Calculated properties

A sheet of PtS2 (+2.4% biaxial strain in its plane) was studied in rSCAN, where its energy relative to the unstrained cell equals 14.49 meV/atom and its mean in-plane stress, positive in tension equals 2.685 N/m.